First-principles data

HfTi3O8 in P-4m2, tetragonal (+6.75% shear deformation between [110] and [001]) was studied in MACE-MPA-0 (machine-learned potential) (remark: doubtful: the cells may differ in a second way, such as a distortion that only some of them made, so their differences needn't come from the stated change), where its total energy per atom referenced to zero strain equals 7.503 meV atom⁻¹.

ScAlN2 in P4/mmm, tetragonal (+1.5% shear deformation between [100] and [001]) was studied in SevenNet-0 (machine-learned potential), where its total energy per atom referenced to zero strain equals 1.071 meV atom⁻¹ and its tangential stress equals 2.261 GPa.

Ga2PSb in P3m1 (-2% biaxial strain in the (0001) plane) was studied in SevenNet-0 (machine-learned potential), where its total energy per atom referenced to zero strain equals 5.444 meV atom⁻¹ and its mean in-plane stress (negative in compression) equals -1.800 GPa.

GaAlN2 in R-3m, rhombohedral (+2% biaxial (0001) strain at constant perpendicular cell length) was studied in DFT (PBEsol), where its total energy per atom referenced to zero strain equals 13.90 meV atom⁻¹ and its mean in-plane stress (negative in compression) equals 12.16 GPa.

Ta3NbO10 in Pmm2 (+3% uniaxial strain along [001]) was studied in PET-OMat-S (machine-learned potential), where its total energy per atom referenced to zero strain equals 8.377 meV atom⁻¹ and its σ (uniaxial, tension positive) equals 6.474 GPa.

zinc-blende ZnS in F-43m (+2% uniaxial strain along [111], other dimensions held) was studied in MACE-MPA-0 (machine-learned potential), where its total energy per atom referenced to zero strain equals 3.274 meV atom⁻¹ and its σ (uniaxial, tension positive) equals 2.558 GPa.

Within PET-OMat-S (machine-learned potential), MnCoPt6 in P4mm, tetragonal (under uniaxial strain of +0.5% in the [100] direction) is found to have a total energy per atom referenced to zero strain of 0.155 meV atom⁻¹ and a σ (uniaxial, tension positive) of 0.675 GPa.

Within PET-OMAD-S (machine-learned potential), Sn3Si in P-4m2, tetragonal (under uniaxial strain of +1.6% in the [110] direction, other dimensions fixed) is found to have a total energy per atom referenced to zero strain of 1.605 meV atom⁻¹ and a σ (uniaxial, tension positive) of 1.040 GPa.

Within DFT (PBEsol), cubic LaAlO3 (under uniaxial strain of -1.5% in the [111] direction) is found to have a total energy per atom referenced to zero strain of 3.100 meV atom⁻¹ and a σ (uniaxial, tension positive) of -5.945 GPa.

A sheet of Ti4S4Te3Se (+4.8% biaxial strain in its plane) was studied in DFT (LDA), where its total energy per atom referenced to zero strain equals 28.58 meV atom⁻¹ and its average in-plane stress (tensile positive) equals 2.991 N/m.

HfAsI in P3m1, trigonal (-1% biaxial strain parallel to (0001)) was studied in PET-OMAD-S+D3(BJ) (machine-learned potential), where its total energy per atom referenced to zero strain equals 1.778 meV atom⁻¹ and its mean in-plane stress (negative in compression) equals -1.145 GPa.

GeSi4C4Sn in Imm2 (+2% biaxial strain in the (001) plane, other dimensions held) was studied in MACE-MPA-0 (machine-learned potential), where its total energy per atom referenced to zero strain equals 9.651 meV atom⁻¹ and its mean in-plane stress (negative in compression) equals 5.574 GPa.

SnSiO4 in Cmmm, orthorhombic (-4.5% biaxial (100) strain at constant perpendicular cell length) was studied in DFT (PBE), where its total energy per atom referenced to zero strain equals 77.37 meV atom⁻¹ and its mean in-plane stress (negative in compression) equals -29.94 GPa.

Within PET-OMAD-S (machine-learned potential), Zr2PtNi in Amm2, orthorhombic (-0.75% biaxial strain parallel to (001)) is found to have a total energy per atom referenced to zero strain of 1.340 meV atom⁻¹ and a mean in-plane stress (negative in compression) of -1.633 GPa.

Within MACE-MPA-0 (machine-learned potential), Sr2ZrRuO6 in C2/m, monoclinic (under uniaxial strain of +1.5% in the [100] direction, other dimensions fixed) is found to have a total energy per atom referenced to zero strain of 2.204 meV atom⁻¹ and a σ (uniaxial, tension positive) of 3.465 GPa.

GeSi5 in P3m1 (+1% biaxial strain in the (0001) plane) was studied in PET-OMAD-S (machine-learned potential), where its total energy per atom referenced to zero strain equals 2.360 meV atom⁻¹ and its mean in-plane stress (negative in compression) equals 1.841 GPa.

Within DFT (PBEsol), LiCu3Al4O8 in C2, monoclinic (-0.5% biaxial strain parallel to (010)) is found to have a total energy per atom referenced to zero strain of 0.412 meV atom⁻¹ and a mean in-plane stress (negative in compression) of -1.005 GPa.

Mg3ZnO4 in Cmmm (-1.6% uniaxial strain along [010]) was studied in rigid-ion Morse (force field), where its total energy per atom referenced to zero strain equals 1.967 meV atom⁻¹ and its σ (uniaxial, tension positive) equals -4.314 GPa.

Within PBE+D3(BJ), In3Ga5Te3Se5 in P3m1, trigonal (+0.8% biaxial strain parallel to (11-20)) is found to have a total energy per atom referenced to zero strain of 0.478 meV atom⁻¹ and a mean in-plane stress (negative in compression) of 0.425 GPa.

Within PBE+D3(BJ), BiSbSeTe2 in R3m, rhombohedral (under uniaxial strain of +2.4% in the [0001] direction) is found to have a total energy per atom referenced to zero strain of 1.618 meV atom⁻¹ and a σ (uniaxial, tension positive) of 0.771 GPa.

Within DFT (PBEsol), ScTaO4 in Cmc21, orthorhombic (+2% biaxial strain parallel to (001)) is found to have a total energy per atom referenced to zero strain of 8.849 meV atom⁻¹ and a mean in-plane stress (negative in compression) of 6.053 GPa.

Within DFT (PBE), Nb3AsP2 in Imm2 (+2% uniaxial strain along [100], other dimensions held) is found to have a total energy per atom referenced to zero strain of 5.902 meV atom⁻¹ and a σ (uniaxial, tension positive) of 5.908 GPa.

Pd3Ni5Si8 in Cm (+3% uniaxial strain along [001]) was studied in PET-OMat-S (machine-learned potential), where its total energy per atom referenced to zero strain equals 4.776 meV atom⁻¹ and its σ (uniaxial, tension positive) equals 3.901 GPa.

YScGaN3 in Cm (-3% biaxial strain in the (001) plane, other dimensions held) was studied in PET-OMAD-S (machine-learned potential), where its total energy per atom referenced to zero strain equals 29.79 meV atom⁻¹ and its mean in-plane stress (negative in compression) equals -14.34 GPa.